First-principles data

At the revTPSS level, Rb2NaAlCl6 (Fm-3m, #225) shows an onset energy of strong light absorption (abs. coeff. 10/μm) of 6.313 eV, a reflectance at 589 nm of 7.262 %, a real part of the complex refractive index at 589 nm of 1.738, a 589 nm extinction coefficient of 0.000, a real part of the complex refractive index at 193 nm of 2.095 and a 193 nm extinction coefficient of 0.169.
According to r²SCAN, KSrSb (P4/nmm) has an onset energy of strong light absorption (abs. coeff. 10/μm) of 2.217 eV, a reflectance at 589 nm of 27.60 %, a real part of the complex refractive index at 589 nm of 3.172, a 589 nm extinction coefficient of 0.345, a real part of the complex refractive index at 193 nm of 0.788 and a 193 nm extinction coefficient of 0.862.
According to HSE, CaMg2NP (P4/mmm, #123) has an onset energy of strong light absorption (abs. coeff. 10/μm) of 2.410 eV, a reflectance at 589 nm of 26.73 %, a real part of the complex refractive index at 589 nm of 3.106, a 589 nm extinction coefficient of 0.316, a real part of the complex refractive index at 193 nm of 1.694 and a 193 nm extinction coefficient of 2.186.
According to mBJ, CaBiO2I (I4mm, #107) has an onset energy of strong light absorption (abs. coeff. 10/μm) of 3.577 eV, a reflectance at 589 nm of 14.94 %, a real part of the complex refractive index at 589 nm of 2.260, a 589 nm extinction coefficient of 0.000, a real part of the complex refractive index at 193 nm of 2.613 and a 193 nm extinction coefficient of 1.530.
At the GW (G0W0@HSE06) level, Sr3La2O5Te (P4/mmm, #123) shows an onset energy of strong light absorption (abs. coeff. 10/μm) of 4.383 eV, a reflectance at 589 nm of 12.85 %, a real part of the complex refractive index at 589 nm of 2.118, a 589 nm extinction coefficient of 0.000, a real part of the complex refractive index at 193 nm of 2.677 and a 193 nm extinction coefficient of 1.219.
According to HSE12s, BaHgF4 (P4/mmm, #123) has an onset energy of strong light absorption (abs. coeff. 10/μm) of 5.813 eV, a reflectance at 589 nm of 5.238 %, a real part of the complex refractive index at 589 nm of 1.594, a 589 nm extinction coefficient of 0.000, a real part of the complex refractive index at 193 nm of 1.885 and a 193 nm extinction coefficient of 0.331.
According to HSE, Sr3Lu2O5Te (P4/mmm) (on the lattice of Sr3Sc2O5Te) has an onset energy of strong light absorption (abs. coeff. 10/μm) of 4.300 eV, a reflectance at 589 nm of 13.18 %, a real part of the complex refractive index at 589 nm of 2.140, a 589 nm extinction coefficient of 0.000, a real part of the complex refractive index at 193 nm of 2.473 and a 193 nm extinction coefficient of 1.283.
According to rMGGAC, sodium metagallate (R-3m, #166) has an onset energy of strong light absorption (abs. coeff. 10/μm) of 3.023 eV, a reflectance at 589 nm of 11.75 %, a real part of the complex refractive index at 589 nm of 2.042, a 589 nm extinction coefficient of 0.035, a real part of the complex refractive index at 193 nm of 1.765 and a 193 nm extinction coefficient of 0.405.